GGA-PBEsol run on Zr3Co4Si4 in Immm, -2.4% biaxial strain in the (001) plane finished: theoretical bandgap energy = 0.00 eV
rVV10 run on C16H10HgN4S4 in C2, under biaxial strain of -1.6% in the (001) plane (remark: doubtful) finished: electron band mass = 0.56 mₑ
HSE06 hybrid DFT run on Mo2SeTe7W2 in P3m1, -1% strain applied along the [1-100] axis finished: theoretical bandgap energy = 0.85 eV
TM run on Cu5Hg in P-62m finished: heat of formation = 0.08 eV atom⁻¹